| Formula | Case | Theory | Remark | Smallest bonded Ru–C distance [Å] | Longest Ru–C bond length [Å] | Height relative to the topmost heavy atom of the surface before adsorption [Å] |
|---|---|---|---|---|---|---|
| amorphous HfO2 with 6.7 OH per nm² | Ru atom (in a molecule with no bond to the surface; bonded to 10 C) of intact adsorbed Ru(EtCp)2, coverage 0.84 per nm² | r2SCAN+rVV10 | one small patch, and a learned potential made the glass | 2.17 | 2.20 | 1.0 |